First-principles data

| Formula | System | Functional | Remark | ΔE vs. bulk rutile (P42/mnm) + free NH3 at 0 K [meV per cation] |
|---|---|---|---|---|
| free-standing (001)-cut membrane of rutile-structured TiO2 (P42/mnm) comprising 10 cationic layers | 2×2 cell, with 4 NH3 taken up on each face per 84 Å² cell | one-shot HSE06 on r2SCAN+rVV10 orbitals and geometries | not checked against measurements; these methods wrongly put other TiO2 phases below rutile | 150.3 |